DFT results

BiTlO₃ (space group Pm-3m) | LDA | K0: 112 GPa
MoTaN₂ (space group P-6) | PBE | volume: 11.2 Å³/atom
Ga₂InP₂As (space group Imm2), -2.4% [100] uniaxial strain | HSE06@PBE | calculated E_gap: 1.41 eV
SbTaO₄ (space group Cmmm) | PBEsol | direction-averaged hole mass mh (harmonic mean): 1.477 m0
Zn₂CdSSe₂ (space group P3m1) | r²SCAN | εs: 9.4
PtCo₆Mn (space group P4/mmm) | MACE-MPA-0 (machine-learned potential) | volume: 11.8 Å³/atom
MoSSe (space group P-3m1) | PBE+D3(BJ) | density: 6.200 g cm⁻³ | average distance from each atom to its closest neighbor: 2.444 angstrom | a-axis lattice constant: 3.212 angstrom | c-axis lattice parameter: 12.41 angstrom | average nearest-neighbor distance at the 6-coordinate Mo site: 2.464 angstrom
BiCuSCl₂ (space group Cmcm) | r2SCAN+D3(BJ) | formation energy per atom: -0.77 eV atom⁻¹
Nb3MoO8 (space group Cmmm) | r²SCAN | volume: 11.7 Å³/atom
Nb₂SrBaO₆ (space group Fm-3m) | vdW-DF-cx | volume: 13.4 Å³/atom
Zn₈S₅Se₃ (space group P3m1), (0001) in-plane biaxial strain of +3% | PBEsol | a-axis lattice constant: 3.977 angstrom | c-axis lattice parameter: 24.81 angstrom | density: 4.497 g cm⁻³ | average distance from each atom to its closest neighbor: 2.364 angstrom | shortest bond length from S to its first coordination sphere: 2.322 angstrom | maximum first-shell bond length around sulfur: 2.393 angstrom
hafnium oxide (space group Pca2₁) | HSE06@PBE | calculated minimum direct band gap: 6.585 eV [expt.: HfO2 (phase not stated): smallest direct gap = 5.9 eV]